According to r2SCAN+rVV10, the (001) surface of CsLiZnTe2 (I-4m2) has a surface energy σ of 0.34 J/m2.
According to DFT-r2SCAN, Hf<sub>2</sub>NbTl (#63) has a magnetic moment of 0.00 μB/atom.
At the r2SCAN, of the electrons alone, at long wavelengths level, MgSiO3 (C2/c) shows a linear birefringence of 0.025 and a refr. index of 1.620. In the lab, MgSiO3 (clinoenstatite) shows a refractive index of 1.66 (at 589 nm, single listed index). In the lab, MgSiO3 (enstatite, Pbca) shows a size of the birefringence of 0.009 (single crystal, at 589 nm, natural gem mineral).
According to DFT-r2SCAN, La<sub>3</sub>ScO<sub>6</sub> (#148) has a density of 5.61 g/cm^3, a ΔE vs. competing phases of 44 meV per atom and an E<sub>coh</sub> per atom of 7.00 eV/atom.
At the the study of adsorption in BEEF-vdW (on RPBE's structures) level, the Pd<sub>2</sub>CuGa<sub>6</sub>(01-11) surface (#164) shows a σ(E<sub>ads</sub>) of OH from the BEEF-vdW ensemble of 0.13 eV, a σ(E<sub>ads</sub>) of OOH from the BEEF-vdW ensemble of 0.25 eV and a BEEF-vdW ensemble uncertainty in the adsorption energy difference between OH and OOH of 0.17 eV.
According to DFT-r2SCAN, TbTcAl (#74) has a ΔH<sub>f</sub> of -0.46 eV/atom.
At the DD-RSH-CAM level, Pb<sub>2</sub>TmSbO<sub>6</sub> (#15) (remark: 4f levels left out) shows a calculated band-gap energy of 4.59 eV.
According to r2SCAN+U, Ni<sub>2</sub>Ge<sub>3</sub>O<sub>8</sub> (#12) has a shear modulus μ of 80 GPa and an E of 207 GPa.
According to DD-r2SCANH with spin-orbit coupling, Li₂BaGeTe₄ (I4̄2m, no. 121) has an energy by which the lowest direct gap exceeds the band gap with the DD-r2SCANH functional of 0.00 eV.
At the the study of doping limits (r2SCAN, against HSE06's band edges) level, NaAsTeO<sub>6</sub> (#163) shows a p-type doping limit relative to the valence band maximum of 2.16 eV.
According to DFT-r2SCAN, BaCu<sub>2</sub>Sb<sub>2</sub> (#129) has a cell volume per atom of 23.6 Å3/atom.
According to DFT-r2SCAN, Mg<sub>3</sub>Pt (#194) has a density of 5.88 g/cm^3, a ΔE vs. competing phases of 17 meV per atom, an E<sub>coh</sub> per atom of 3.31 eV/atom and a density of states at the Fermi level of 0.48 per eV per atom.